Calculated properties

RPBE predicts that one adsorbed bismuth atom at a step with a triangular microfacet (B type) on the (111) surface of silver (remark: the same calculation in r2SCAN+rVV10 missed its lab check on barriers) has a terrace migration energy for hopping, upper terrace of 0.027 eV, a ledge diffusion barrier, hopping at the foot of the step of 0.327 eV, an E_a for step descent by hopping (initial state at the upper step edge) of 0.597 eV, an ES barrier for descent by hopping, E_saddle(step) − E_saddle(terrace) of 0.520 eV, a downhill exchange barrier at the step, from the upper edge of 0.008 eV and an ES barrier for descent by exchange, E_saddle(step) − E_saddle(terrace) of -0.070 eV. harmonic transition-state theory on RPBE//rev-vdW-DF2 predicts that CH3CC* dissociating to CH2CC* + H* on Al/Cu-terminated η2-CuAl(001) (b < c < a) has a log10 of the forward rate constant in s⁻¹ at 200 °C of -6.0, a log10 of the forward rate constant in s⁻¹ at 300 °C of -3.0, a log10 of the forward rate constant in s⁻¹ at 400 °C of -0.9 and a log10 of the reverse rate constant in s⁻¹ at 300 °C, per site at unit coverages of 1.2. ωB97M-V//ωB97X-D3(BJ) predicts that the silylation Cu(acac)2 + SiHCl3 → Cu(SiCl3)(acac) + acacH in the gas phase (Hacac: acetylacetone (enol), acac: acetylacetonate) has an Eckart κ(T) for the highest transition state at T = 100 °C of 3.3, an Eckart κ(T) for the highest transition state at T = 200 °C of 2.1, an Eckart κ(T) for the highest transition state at T = 300 °C of 1.6 and an Eckart κ(T) for the highest transition state at T = 400 °C of 1.4. RPBE + transition-state theory with a kT/h prefactor gives a Ge3≡Ge• dangling bond near the HfO2/Ge(001) interface (0.7 Å into the Ge from interface 2, the lower (001) face of Ge against HfO2, total charge 0, reaction: Ge-H + H′2 → Ge-H′ + HH′) (remark: one path at one site in one model; an end point may not be fully relaxed; more than one step, with one saddle converged; not checked against measurements) a log10(k_reverse [s⁻¹]) at 125 °C, incl. ZPE of -0.9 and a log10(k_reverse [s⁻¹]) at 400 °C, incl. ZPE of 4.9. HSE predicts that hydrogen adatom on a single layer of TiS3 in vacuum, with no substrate (remark: the same atoms are lower as another defect; such sites, shapes and spins missed their lab check) has a spin magnetic moment per supercell, charge state +1 of 0.0 Bohr magnetons, a nearest-neighbour H–S distance in charge state +1 of 1.35 angstrom, a h_H above the outer atomic plane (q = +1) of 1.69 angstrom, an atomic charge of H by Bader partitioning, total charge +1 of 0.04 e, a spin magnetic moment per supercell, charge state 0 of 1 Bohr magnetons and a nearest-neighbour H–S distance in charge state 0 of 1.35 angstrom. LAK on r²SCAN geometries predicts that an In atom (bonded to 5 O at 2.14 to 2.16 Å) in In-Ga-Zn oxide (amorphous, 2:1:3 metal atomic ratio) (melt-quench model no. 5, without defects) (remark: such values missed their lab check, which had only other elements; a learned potential made the glass) has a ¹¹⁵In quadrupolar coupling constant C_Q of 233 MHz. r²SCAN ΔSCF on r²SCAN+rVV10 geometries gives a C atom (bonded to 2 F, and to O and Hf of the surface) of intact adsorbed CF2 on hydroxylated monoclinic HfO2(-111), with 2.3 terminal OH and 2.3 bridging OH per nm² (coverage 0.76 per nm²) (remark: its lab check passed, but had no case like this; at best metastable, as a reacted form is lower; a bond of the surface opens) a binding energy E_b of the carbon 1s level with respect to the vacuum level of the surface without adsorbates (calibrated to one measured line) of 293.76 eV. HSE06-D3(BJ)//r²SCAN+rVV10 predicts that the reaction Si(dmae)2* + Hdmae(g) → Si(dmae)3* + H* (on O) (dmae = 2-dimethylaminoethoxide) at a top Si atom (originally bonded to 4 O) on amorphous SiO2 with 1.4 free OH per nm² (1.45 nm² cell) (remark: not checked against measurements; a state is an ion pair, not a neutral adsorbed molecule; a state may be metastable; another Si also takes a fifth neighbour, which the equation doesn't show; crowded by its periodic images; one patch of a glass that a learned potential made; the site is in a strained three-membered ring; the surface is metastable, as it has a lower form) has a ΔE_uptake of the ligand of -0.97 eV.